{"compound": "W atom dissolved interstitially in amorphous Ta3N5", "system": "charge state +4, ground-state site in each structural model, averaged over models", "method": "r2SCAN meta-GGA", "remark": "a learned potential made the glass; charge or spin leaves the guest in some cells; an electronic state is unsure", "W Bader charge [e]": 2.40, "total magnetization [Bohr magnetons]": 0.0}
{"compound": "rhodium silicide", "space_group": "Pnma", "system": "vacancy-assisted tin migration, Si-site species + V_Si pair, cell setting with b < a < c", "method": "PBEsol on r2SCAN geometries", "remark": "the same calculation in r2SCAN missed its lab check", "diffusion activation energy at constant vacancy concentration [eV]": 1.10}
{"compound": "amorphous ternary oxide containing indium and zinc in a mole ratio of 2 to 1", "system": "O atom (bonded to 2 In and 2 Zn at 1.87 to 2.26 Å), defect-free quenched configuration #6", "method": "r2SCAN with semicore states", "remark": "such values missed their lab check; a learned potential made the glass", "¹⁷O C_Q [MHz]": -2.38}
{"compound": "zinc-blende GaP", "space_group": "F-43m", "system": "Li on Ga's site, charge -1, spin 1/2, about C3v symmetry, nucleus: P with 3 Ga at 2.34 Å and 1 Li at 2.54 Å, with the most spin", "method": "PBEsol on HSE06 geometries", "atomic spin population (Voronoi partitioning) [electrons]": 0.251}
{"compound": "amorphous SiO2 slab bearing 4.1 OH per square nanometer of surface", "system": "band of the symmetric Si-Cl stretch of Cl bonded to Si (one mode per cell) at the reacting site after the step O-H* + SiCl4 → O-SiCl3* + HCl, in-plane cell area of 1.5 nm²", "method": "rev-vdW-DF2", "remark": "not checked against measurements; one small patch, and a learned potential made the glass; the product may have lower forms; less sure, as it couples to atoms that were held", "integrated IR absorption intensity per cell, polarised along the surface normal [km/mol]": 14}
{"compound": "amorphous InGaZnO_x (In/Ga/Zn molar ratio 1/4/1)", "system": "O atom (bonded to 3 Ga; 3.21 Å from the defect) at an O vacancy (charge 0; the missing O was bonded to 1 In, 2 Ga and 1 Zn; nearest metals Ga at 1.5 Å, Zn at 1.7 Å, Ga at 2.3 Å, In at 2.3 Å and Ga at 3.5 Å)", "method": "r2SCAN meta-GGA", "remark": "such values missed their lab check; a learned potential made the glass", "¹⁷O C_Q [MHz]": 6.20, "electric field gradient asymmetry parameter": 0.15}
{"compound": "(111) surface of TiN with a full oxygen overlayer where the next nitrogen layer would lie and hydrogen on every third oxygen atom", "system": "surface Ti atom (bonded to 3 O and H, and to Cl of the adsorbate; 0.6 Å above the adsorbate-free surface's top heavy atom) beside intact adsorbed TaCl5, surface coverage 1.08 nm⁻²", "method": "r2SCAN+rVV10", "remark": "an idealized termination; a bond of the surface opens", "shortest Ti–O bond length [Å]": 1.82, "maximum Ti–O bond length [Å]": 1.84, "r(Ti-H) [Å]": 1.96, "r(Ti_surf–Cl_ads) [Å]": 2.40}
{"compound": "amorphous gallium zinc oxide (1:2 Ga:Zn) with one O replaced by N", "system": "O site, originally CN = 4 with r(Ga–O) = 1.89, 1.95 Å and r(Zn–O) = 2.09, 2.15 Å", "method": "DD-PBE0", "remark": "a learned potential made the glass; not checked against measurements, and a related check on crystals missed; a single hole may be bound too weakly; one site in one model; may include the glass's own relaxation", "(+/0) level's depth below the conduction band minimum [eV]": 1.17, "(0/−) level's depth below the conduction band minimum [eV]": 1.70, "(+/0) level relative to the valence band maximum [eV]": 2.84, "(0/−) level relative to the valence band maximum [eV]": 2.30}
{"compound": "amorphous InGaZnO_x (In/Ga/Zn molar ratio 3/2/1)", "system": "In atom (bonded to 5 O; 3.36 Å from the defect) at interstitial H (charge -1; as a hydroxyl; nearest metals In at 2.6 Å, In at 2.6 Å, Ga at 2.7 Å, In at 2.7 Å and Ga at 3.0 Å)", "method": "LAK on r2SCAN geometries", "remark": "such values missed their lab check, which had only other elements; a learned potential made the glass; it may ionize in a larger cell; metals trap two of the electrons, and in HSE06 such forms are almost never as stable as charge +1", "¹¹⁵In NMR quadrupolar coupling parameter C_Q [MHz]": 315}
{"compound": "amorphous ternary oxide containing gallium and zinc in a mole ratio of 1 to 1", "system": "Zn atom (neighbours O at 1.97, 2.00 and 2.00 Å; H at 1.57 Å; nearest metal Ga at 2.70 Å; 1.57 Å from the defect) at an O vacancy holding one H (charge -1; as H on metal; the missing O was bonded to 1 Ga and 3 Zn; nearest metals Zn at 1.7 Å, Ga at 1.7 Å, Zn at 1.8 Å, Zn at 2.1 Å and Zn at 3.7 Å)", "method": "r2SCAN meta-GGA", "remark": "such values missed their lab check; a learned potential made the glass; it may ionize in a larger cell; metals trap two of the electrons", "⁶⁷Zn NMR quadrupolar coupling parameter C_Q [MHz]": 30.7, "electric field gradient asymmetry parameter": 0.70}
{"compound": "tetragonal (P42/nmc) phase of ZrO2 with cation-site V on 3.12% of cation sites and anion-site N on 1.56% of anion sites", "system": "stress-free, Zr31VO63N SQS supercell, one configuration", "method": "DFT-LDA", "remark": "not checked against measurements", "shortest lattice parameter of the pseudocubic cell [Å]": 5.032, "median of the three pseudocubic lattice parameters [Å]": 5.032, "long-axis lattice parameter of the pseudocubic cell [Å]": 5.100}
{"compound": "trimolybdenum silicide", "space_group": "Pm-3n", "system": "freestanding 0.87-nm-diameter nanowire oriented along the [110] direction, wire stoichiometry Mo21Si7, 28 atoms in the 1D unit cell, temperature 300 K, axial current flow", "method": "PBEsol + non-self-consistent spin-orbit coupling on rescaled r2SCAN geometries", "remark": "not checked against measurements", "ballistic conductance [G₀]": 2.77, "Sharvin conductance per unit area [×10¹⁵ S/m²]": 0.368, "ballistic conductance per area normalized to the bulk value": 0.482, "σ/σ_bulk in the constant relaxation time approximation with τ = τ_bulk": 0.220}
{"compound": "reaction WOF4(g) + SiH2Cl2(g) → WO(SiHCl2)F3(g) + HF(g)", "method": "CCSD(T)//ωB97X-D3(BJ) (ωB97X-V for some structures)", "remark": "not checked against measurements; its basis overbinds saddles with such heavy atoms, so the barrier is probably too low", "ΔH‡(298 K) relative to separated reactants on the singlet surface [kJ mol⁻¹]": 204.3}
{"compound": "baddeleyite-type hafnia", "system": "Sr_{Hf}–Nb_{Hf}, charge -1, atom: Sr with 7 O at 2.28 to 2.47 Å, part of the defect", "method": "PBEsol ΔSCF on r2SCAN geometries", "remark": "such values missed their lab check, which had only other elements", "ΔEB(Sr 3d) relative to Sr_Hf (q = -2) [eV]": 0.36}
{"compound": "bond scission in adsorbed Si2H6 yielding SiH3SiH2* + H* on the Ni/Si termination of NiSi(010) (Miller indices for b < a < c)", "method": "harmonic transition-state theory on r2SCAN+rVV10//rev-vdW-DF2", "remark": "the same calculation in rev-vdW-DF2 missed its lab check on barriers; an adsorbate has partly split; further bonds break past the saddle", "200 °C forward rate constant, log10(k/s⁻¹)": 10.8, "300 °C forward rate constant, log10(k/s⁻¹)": 11.2, "400 °C forward rate constant, log10(k/s⁻¹)": 11.6}
{"compound": "In diffusion along the coincidence interface of Cu(111) with N-terminated TiN(111)", "system": "matched at 4:3 surface cells, rotated by 30°, TiN strained by -2.4% and -2.4%", "method": "r2SCAN meta-GGA", "remark": "this method missed its lab check; an idealized interface", "energy difference between substitutional In and the most stable state of In there [eV]": 0.05, "relative energy of the substitutional In–vacancy pair on Cu sites, referenced to the most stable In state there [eV]": 0.00}